DFT results

Calculations on HfMoZn4 [F-43m] with DFT (r2SCAN) yield a formation energy of -0.20 eV/atom. Calculations on delafossite AgScO₂ with hybrid DFT (HSE06) yield a formation energy of -2.39 eV/atom.